First-principles data

formula; case; theory; remark; result
parallel WSe2 bilayer whose stacking order changes from AbA BcB to AbA CaC as one layer slides over the other; vertical pressure P_z = 0.5 GPa, site labels in bottom-up order, uppercase anions; LDA; not checked against measurements; "in-plane lattice constant held at the single-layer value 3.252 Å; change in the electrostatic potential offset (upper vacuum plateau minus lower) 150.5 mV; 2D switchable OOP polarization (half the absolute change in dipole moment per area) 0.666 pC/m; sliding energy barrier 22.56 meV per unit cell; area-normalised energy barrier to interlayer sliding 2.462 meV/Å²; ideal interlayer shear strength 668 MPa"
5-layer stack of WS2 in AbA BcB CaC BcB CbC stacking; site order: bottom to top, uppercase = anion; r2SCAN+rVV10; -; in-plane lattice constant held at the single-layer value 3.173 Å
5-layer stack of MoS2 in AbA BcB CbC BcB CbC stacking; site order: bottom to top, uppercase = anion; r2SCAN+rVV10; -; in-plane lattice constant held at the single-layer value 3.171 Å